Computed values

| formula | case | functional | remark | thermodynamically stable charge state across the entire band gap of Si [e] |
|---|---|---|---|---|
| Zr on Si's site near the interface of Hf0.5Zr0.5O2/SiO2 on Si(001) | 0.6 Å from the second SiO2/Hf0.5Zr0.5O2 interface, numbered 3, into amorphous Hf0.5Zr0.5O2, 4 O bonded | HISS | one site in one model; shallow levels aren't counted | 0.00 |
| an N vacancy near the interface of Si3N4 on Si(111) | 0.8 Å into the amorphous Si3N4 from interface 1, at a site bonded to 3 Si | hybrid DFT (HSE06) | one site in one model; shallow levels aren't counted | 1 |
| near-interfacial V_Si center in a HfSiO4-on-Si(001) stack | d = 3.1 Å into Si, interface 1: upper Si(001)/HfSiO4 | HISS | one site in one model; shallow levels aren't counted; includes a wider rearrangement of the stack; the defect moves or rebonds away from this site | 0.00 |
| SiO2/Si(110) interface | Si dangling bond (backed by three Si, a centre of the Pb family) with N in place of the Si near the interface, located in Si, interface 2 at a distance of 0.8 Å | HISS | one site in one model; shallow levels aren't counted | 0.00 |
| Si dangling bond (backed by two Si and one O) with added O near the interface of HfO2 on Si(001) | 0.6 Å inside the Si from interface 2, where its bottom (001) surface meets HfO2 | DFT (r2SCAN) | one site in one model; shallow levels aren't counted; a lower structure may be missing; the passivant also bonds to other atoms | -1 |